GGA-PBEsol gives Zr<sub>2</sub>Co<sub>2</sub>PSb [R3m, #160] a calculated smallest direct gap of 1.045 eV.
revPBE gives a (100)-oriented surface of GaAlS<sub>3</sub> [C2/m, #12] (15.1 Å thick layer) (remark: doubtful: it includes the strain energy of another functional's geometry) a surface energy of -0.1 J/m².
GGA-PBEsol predicts that a (11-20)-oriented surface of PtCoSi<sub>4</sub> [R-3m, #166] (3.9 Å thick layer) has a work function of 4.8 eV.
GGA-PBE predicts that a (001)-oriented surface of TiGe<sub>2</sub>O<sub>6</sub> [C2, #5] (11.7 Å thick layer) has an electron affinity of 4.8 eV.